DFT results

transition-state theory on HSE06-D3(BJ)//r2SCAN+rVV10 predicts that the reaction O-H* + Ru(EtCp)2 → O-Ru(EtCp)* + EtCpH (Ru(EtCp)2 = bis(ethylcyclopentadienyl)ruthenium) at a full inhibitor layer of pivalic acid (bound by tBuCOOH + OH* → C5H9O2* + H2O; 2.8 per nm²) on amorphous SiO$_{2}$ surface bearing 4.1 OH groups per nm² (A = 1.45 nm², P = 10 Pa) (remark: not checked against measurements; one patch of a glass that a learned potential made; the slab has a lower form; with estimated vibrations) has a Arrhenius activation energy of the reaction from the adsorbed state (250 °C) of 3.54 eV, a log10 of the rate constant of the reaction from the adsorbed state in s⁻¹ (250 °C) of -23.1, a log10 of the reverse rate constant in s⁻¹ (250 °C) of 6.4 and a log10 of the reaction probability per collision (250 °C) of -36.1.